Calculated properties

According to HSEsol, a vacancy of Ge next to a vacancy of Si in zinc-blende SiGe (space group F-43m) (an ordered alloy, in its lowest form at each charge) (remark: the spin is unsure; not checked against measurements) has a triple acceptor level (-2/-3) above Ev of 0.98 eV, a pressure coefficient of ε(-2/-3) − EV of -43 meV/GPa and a d(EC − ET)/dp, -2/-3 level of 26 meV/GPa. According to LAK on r²SCAN geometries, an O atom (bonded to 1 In and 3 Zn; 2.60 Å from the defect) at an O vacancy holding one H (charge -1; as H on metal; the missing O was bonded to 2 In and 2 Zn; nearest metals Zn at 1.6 Å, Zn at 2.2 Å, In at 2.3 Å, In at 2.6 Å and Zn at 3.1 Å) in non-crystalline InGaZnO₄ (remark: such values missed their lab check; a learned potential made the glass; it may ionize in a larger cell; metals trap two of the electrons, and in HSE06 such forms are almost never as stable as charge +1; includes a lasting rearrangement of the glass) has a ¹⁷O quadrupolar coupling constant C_Q of 1.43 MHz. According to GGA-PBEsol, m-HfO₂ (P21/c) with Zr on 25% of cation sites, dopants filling adjacent cation planes in turn normal to the polar-phase b axis (Hf₂₄Zr₈O₆₄ supercell, cell shape and volume relaxed to zero stress) has an average clamped static dielectric constant of 18.8, a smallest principal value of εr^S (static) of 15.4, an intermediate principal static dielectric constant at constant strain of 19.4 and a largest principal low-frequency dielectric constant, clamped (fixed strain) of 21.6. At the PBEsol on HSE06 geometries level, the Cᵢ–Fᵢ pair in 4H-SiC (space group P6₃mc, no. 186) (4H polytype, charge -2, spin 1/2, about Cs symmetry, nucleus: Si with 4 C at 1.84 to 1.89 Å, 4.39 Å from the atom with the most spin, mean of 2 alike) shows a Voronoi atomic spin population ρ of 0.016 electrons. According to harmonic transition-state theory on r²SCAN+rVV10//rev-vdW-DF2, the reaction MoOF4* + B* → MoOF3* + BF* on Mo(110) precovered with 23.2 B per nm² (1.12 nm² cell) (remark: the same calculation in rev-vdW-DF2 missed its lab check on clean surfaces' barriers; the barrier may be too high, as the path starts above the reactants' lowest state; the barrier may be too low, as DFT didn't follow the whole path; DFT didn't follow the whole path; may be too fast, as any rise to the separated fragments isn't counted) has a log10(kf/s⁻¹) at 200 °C, per site at unit coverages of 4.4, a log10(kf/s⁻¹) at 300 °C, per site at unit coverages of 5.8 and a log10(kf/s⁻¹) at 400 °C, per site at unit coverages of 6.9. According to r²SCAN-D4//PBE0-D3(BJ), gaseous CuI (partial pressure 10 Pa in 100 Pa of N₂) (remark: not checked against measurements) has a log10 of the monomeric fraction of all formula units in equilibrium at 100 °C of -18.8, a log10 of the monomeric fraction of all formula units in equilibrium at 200 °C of -13.1, a log10 of the monomeric fraction of all formula units in equilibrium at 300 °C of -9.4 and a log10 of the monomeric fraction of all formula units in equilibrium at 400 °C of -6.8. At the PBEsol ΔSCF on r²SCAN+rVV10 geometries level, a surface Ru atom (bonded to H and 9 Ru, and to C of the adsorbate; level with the adsorbate-free surface's top heavy atom) beside intact adsorbed Ru(EtCp)2 on bare Ru(0001) surface (0.99 nm⁻² coverage) (remark: its lab check passed, but had no case like this; at best metastable, as a reacted form is lower) shows a Ru 3d5/2 BE (vs. EF, one-point calibration to experiment) of 279.74 eV and an EB(Ru 3d5/2) − EB(substrate Ru 3d5/2) of -0.25 eV. According to HSE06-D3(BJ)//r²SCAN+rVV10, tetrakis(dimethylamido)hafnium adsorbed on a full inhibitor layer of butylphosphonic acid (bound by BuPO3H2 + OH* → PC4H10O3* + H2O; 0.7 per nm²) on methylated amorphous SiO2 (a model of SiOCH), with 2.8 Si-CH3 and 1.4 OH per nm² (1.45 nm² cell) (remark: not checked against measurements; one patch of a glass that a learned potential made; the slab may have a lower form) has an energy change on adsorption of the intact molecule (negative if bound) of -0.88 eV.